Calculated properties

We ran ωB97X-D3(BJ) on gaseous (CH2SiCl2)2⁺ (doublet, cation of: 1,1,3,3-tetrachloro-1,3-disilacyclobutane) and found that its Si-Cl bond distance is 1.993 Å, its shortest Si–C bond length is 1.845 Å, its max. Si-C bond distance is 2.030 Å and its C-H bond distance is 1.090 Å.